DFT results

Formula & Functional & Remark & Result \\
\hline
amorphous Ta$_{56}$Al$_{20}$Si$_{24}$ & DFT (r2SCAN) & a learned potential made the glass & density 11.37 g/cm³; mean coordination 11.9; mean bond length 2.857 Å; formation energy -0.208 eV/atom \\
amorphous Ge$_{29}$S$_{71}$ & r2SCAN with HSE06's shift & a learned potential made the glass & refractive index at 1550 nm 2.002 \\
amorphous C31N28Si24H17 at 2.571 g/cm³ & r2SCAN+rVV10 & a learned potential made the glass & Young's modulus 204 GPa; mean coordination 3.37; mean bond length 1.681 Å; formation energy -0.335 eV/atom; pressure 1.1 GPa \\
amorphous 78.7HfO$_2$·14.9ZrO$_2$·6.4Nb$_2$O$_5$ & r2SCAN+rVV10 & a learned potential made the glass & density 8.175 g/cm³; Young's modulus 129 GPa; mean coordination of the cations 6.37; mean bond length 2.095 Å; formation energy -3.59 eV/atom \\
amorphous Ge$_{47}$Te$_{23}$Se$_{30}$ & DFT (r2SCAN) & a learned potential made the glass & static dielectric constant 23.3 \\
amorphous Si$_{0.74}$Ta$_{0.26}$O$_{1.272}$N$_{0.572}$ & hybrid DFT (HSE06) & a learned potential made the glass & computed gap with tail states 3.56 eV \\
amorphous Al$_{0.39}$Si$_{0.31}$Hf$_{0.21}$Zr$_{0.09}$O$_{0.722}$N$_{0.722}$ & r2SCAN+rVV10 & a learned potential made the glass & density 5.019 g/cm³; Young's modulus 174 GPa; mean coordination of the cations 4.68; mean bond length 1.925 Å; formation energy -2.26 eV/atom \\
amorphous In60Sn40 oxide & r2SCAN+rVV10 & a learned potential made the glass & density 6.801 g/cm³; Young's modulus 121 GPa; mean coordination of the cations 5.80; mean bond length 2.127 Å; formation energy -1.78 eV/atom \\